First-principles data

HSE06 run on MgCd2ZnTe4 [R3m] finished: E_f = -0.70 eV/atom
RPA@r²SCAN run on InSnSb2 [Cmmm] (remark: doubtful: it includes the strain energy of another functional's geometry) finished: E_f = 0.04 eV/atom
HSE06 run on Sc2SbSe [P4/mmm] finished: density of states within about 0.2 eV of the Fermi energy = 0.367 states/eV per atom, mean Fermi velocity ⟨v_F⟩ = 6.724 10⁵ m/s
SevenNet-0 (machine-learned potential) run on AgPt7Ge2 [Cm] (remark: doubtful: it relaxed to a cell whose proportions differ from the given one's by over 8%) finished: volume per atom = 16.5 Å³/atom
PBEsol run on Sr6ZrO8 [Fm-3m] finished: volume per atom = 17.1 Å³/atom
PBEsol run on CaCuIn2 [Cmcm] finished: lowest zone-center optical phonon frequency (negative if imaginary) = 68.36 cm⁻¹
PET-MAD-S 1.6 (machine-learned potential) run on Mo2Ru [I4/mmm] (remark: without LO-TO splitting) finished: maximum zone-center phonon frequency (no LO-TO splitting) = 249 cm⁻¹
EAM (force field) run on TaMo6 [R-3m], (0001) plane strained biaxially by +2%, remaining dimensions unchanged finished: lowest zone-center optical phonon frequency (negative if imaginary) = 130.3 cm⁻¹
PET-OMat-S (machine-learned potential) run on Cs2KLaF6 [Fm-3m] finished: volume per atom = 23.9 Å³/atom
PBEsol+DMFT run on WFe2Ni [P4/mmm], P = 2.5 GPa finished: largest persistent d-electron local moment in the paramagnet = 0.616 Bohr magnetons, maximum instantaneous local moment of a d shell = 1.866 Bohr magnetons, quasi-particle mass in units of the bare band mass = 1.835
PBEsol run on HfNbC [Fmmm] finished: density = 11.68 g cm⁻³, mean nearest-neighbor separation = 2.441 Å, lattice parameter a = 5.050 Å, unit cell dimension b = 7.977 Å, lattice parameter c = 8.001 Å, avg. NN distance at the Nb site (4 neighbors) = 2.442 Å
revTPSS run on Pt2Pd2Te6SeS [Cm] (remark: doubtful: it includes the strain energy of another functional's geometry) finished: energy of mixing ΔE_mix (reference states: PtPdTe3Se and PtPdTe3S, both in space group P3m1) = 1.000 meV atom⁻¹
PBEsol run on TaNb2Mo5 [I4/mmm], biaxially strained by -1.5% in the (001) plane finished: density of states within about 0.2 eV of the Fermi energy = 0.536 states/eV per atom, E_strain = 10.54 meV atom⁻¹, half-trace of the in-plane stress tensor (compression negative) = -7.234 GPa
LDA run on NbW [Fd-3m] (remark: without LO-TO splitting) finished: maximum zone-center phonon frequency (no LO-TO splitting) = 256 cm⁻¹
r²SCAN run on In5PAs4 [I-4m2], biaxially strained by -1.2% in the (001) plane (remark: without LO-TO splitting) finished: maximum zone-center phonon frequency (no LO-TO splitting) = 313 cm⁻¹
PBEsol run on MgZrP2 [R-3m] finished: density = 3.981 g cm⁻³, mean nearest-neighbor separation = 2.638 Å, lattice parameter a = 3.723 Å, lattice parameter c = 18.50 Å, avg. NN distance at the Mg site (6 neighbors) = 2.659 Å